Computed values

According to r2SCAN, the hafnium silver boride HfAgB [Cmcm] has a K0 of 169 GPa. According to r2SCAN, the cesium europium magnesium fluoride Cs₄EuMg₃F₁₂ [R-3m] has a F 2p orbital occupancy per atom of 5.8 and an occupied F 2p band center relative to the valence band maximum of -7.53 eV. At the r2SCAN level, LaLuO2 [R-3m] shows a real part of the dielectric function at 633 nm of -12 and an ε″(633 nm) of 12. At the HSE06 level, Ba₂PdBi₂ intermetallic [C2/m] shows a calculated Eg (with SOC) of 0.00 eV. According to r2SCAN, SrEu(OH)2Br2 [Cm] has an enthalpy of formation of -2.16 eV atom⁻¹. According to r2SCAN, the lanthanum rhodium germanide La₄Rh₃Ge [Pmm2] has a mean Bader atomic volume of lanthanum of 23.1 Å^3, a mean Bader atomic volume of rhodium of 25.9 Å^3 and a mean Bader atomic volume of germanium of 26.2 Å^3. According to r2SCAN, Sc₅Ir₄Pd intermetallic [P4/mmm] has an unscreened plasma frequency of 4.22 eV, a root mean square (RMS) electron velocity on the Fermi surface of 6.57 ×10⁵ m/s, a figure of merit ρ0λ of 19.5 ×10⁻¹⁶ Ω m², a lowest plasma frequency ωp of 3.02 eV, a maximum plasma energy ħω_p of 5.94 eV and a ρλ product along the best axis of 10.6 ×10⁻¹⁶ Ω m². According to r2SCAN, the samarium cobalt germanide Sm₃Co₂Ge₃ [Cmcm] has an electronic DOS at the Fermi energy of 0.33 per eV per atom.